A defect pair of a Mn-on-Ga substitution and a B-on-Ga substitution in wurtzite GaN (No. 186) (charge 0, spin 2, about C1 symmetry, nucleus: Ga with 4 N at 1.93 to 1.99 Å, 3.12 Å from the atom with the most spin) was studied in DFT-HSE06 (remark: the isotropic part lacks core polarization), where its ⁶⁹Ga isotropic hyperfine coupling equals 12.2 MHz and its ⁶⁹Ga anisotropic hyperfine parameter b (A∥ = a + 2b) equals 1.03 MHz.